DFT results

Q: What does transition-state theory on rev-vdW-DF2//r2SCAN+rVV10 give for the reaction O-H* + Mo(NMe2)4 → O-Mo(NMe2)3* + HNMe2 (Mo(NMe2)4 = tetrakis(dimethylamido)molybdenum) on amorphous SiO₂ with a methylated surface, used as a model of SiOCH, having 2.8 Si-CH₃ and 1.4 OH per square nanometer (surface cell area 1.45 nm², p = 10 Pa) (remark: this method missed its lab check on sticking probabilities; one patch of a glass that a learned potential made; the slab may have a lower form)?
A: The Arrhenius activation energy of the reaction from the adsorbed state (250 °C) is 0.07 eV, the log10 of the rate constant of the reaction from the adsorbed state in s⁻¹ (250 °C) is 11.4 and the log10 of the reaction probability per collision (250 °C) is -0.2.

Q: What does transition-state theory on r2SCAN+rVV10 give for the reaction [C4H7O2]* + Ru(tmm)(CO)3 → [C4H7O2]Ru(tmm)(CO)2* + CO (Ru(tmm)(CO)3 = tricarbonyl(trimethylenemethane)ruthenium) at a full inhibitor layer of butanoic acid (bound by nPrCOOH + NH2* → C4H7O2* + NH3; 4.3 per nm²), less one molecule per cell, on a-Si₃N₄ surface bearing 4.3 NH₂ groups and 4.3 NH groups per nm² (surface cell area 1.16 nm², p = 10 Pa) (remark: not checked against measurements; an unconfirmed saddle; its edge-sharing tetrahedra may be unusually reactive; one patch of a glass that a learned potential made; the slab has a lower form; with estimated vibrations)?
A: The Arrhenius activation energy of the reaction from the adsorbed state (250 °C) is 2.16 eV, the log10 of the prefactor of the reaction from the adsorbed state in s⁻¹ (250 °C) is 13.5, the log10 of the rate constant of the reaction from the adsorbed state in s⁻¹ (250 °C) is -7.3, the log10 of the reverse rate constant in s⁻¹ (250 °C) is 9.5 and the log10 of the reaction probability per collision (250 °C) is -20.2.